amorphous InGaZnO4 (cooled at 270 K/ps), Zn atom (bonded to 4 O; to 5 O without the defect; 2.23 Å from the defect) at an O vacancy holding one H (charge +1; as H on metal; the missing O was bonded to 2 In, 1 Ga and 1 Zn; nearest metals Ga at 1.8 Å, Zn at 2.2 Å, In at 2.6 Å, In at 2.8 Å and Ga at 3.3 Å)
functional: DFT (r2SCAN)
remark: such values missed their lab check; a learned potential made the glass
nuclear quadrupole coupling constant C_Q of ⁶⁷Zn: 24.8 MHz
asymmetry parameter of the nuclear quadrupole interaction: 0.69